According to ωB97X-D3(BJ), the transition state for gas-phase ligand exchange between TaH(CH<sub>3</sub>O)<sub>4</sub> and SiH<sub>4</sub> to give TaH<sub>2</sub>(CH<sub>3</sub>O)<sub>3</sub> and SiH<sub>3</sub>OCH<sub>3</sub> (singlet PES) has a r_Ta–O (breaking bond) of 2.04 Å, a Mayer bond order of the scissile tantalum–oxygen bond of 0.67, a r_Si–H (breaking bond) of 1.55 Å, a Mayer bond order of the scissile silicon–hydrogen bond of 0.64, a distance between the Ta and H atoms of the bond being made of 2.00 Å and a MBO(Ta···H) for the bond being formed of 0.29.
According to ωB97X-D3(BJ), the Ta(CH<sub>3</sub>O)<sub>5</sub> + N<sub>2</sub>H<sub>4</sub> → Ta(NH<sub>2</sub>NH)(CH<sub>3</sub>O)<sub>4</sub> + CH<sub>3</sub>OH TS (protolysis, gas phase) (singlet PES) has a r_Ta–O (breaking bond) of 2.26 Å, a Mayer bond order of the scissile tantalum–oxygen bond of 0.46, a r_H–N (breaking bond) of 1.43 Å, a Mayer bond order of the scissile hydrogen–nitrogen bond of 0.33, a distance between the Ta and N atoms of the bond being made of 2.19 Å and a MBO(Ta···N) for the bond being formed of 0.76.
According to B3LYP-D4/C-PCM, the fourth transition state in the aqueous cleavage of the Ta-O bond of TaO(OH)2-OTaO(OH)2 (a cluster model of Ta2O5) by acetic acid (3 further explicit waters, etchant at 1 mol/L, a path on which the metal first binds the new group; at this point: Ta-O breaks) has a d(Ta–O) for the bond to the leaving group of 2.978 Å and an imaginary frequency magnitude of 96 cm^-1.
At the B3LYP-D4/C-PCM level, the third transition state of the Ta-O bond rupture mechanism in the wet etching of Ta<sub>2</sub>O<sub>5</sub> by aqueous HF<sub>2</sub>⁻ (cluster model TaO(OH)<sub>2</sub>-OTaO(OH)<sub>2</sub>) (3 further explicit waters, etchant at 1 mol/L, a path on which the metal first binds the new group; at this point: Ta-F forms) shows a d(Ta–O) for the bond to the leaving group of 1.963 Å, an imaginary frequency magnitude of 83 cm^-1, an internuclear distance of the nascent Ta–F bond of 3.157 Å and an angle between the incoming and leaving groups at the reaction center of 72 °.
According to B3LYP-D4/C-PCM, the second TS in the aqueous Ta-O bond-breaking reaction between HF and the TaO(OH)<sub>2</sub>-OTaO(OH)<sub>2</sub> cluster model of Ta<sub>2</sub>O<sub>5</sub> (6 further explicit waters, etchant at 1 mol/L, a path on which the metal first binds the new group; at this point: H transfer) has a d(Ta–O) for the bond to the leaving group of 2.024 Å and an imaginary frequency magnitude of 839 cm^-1.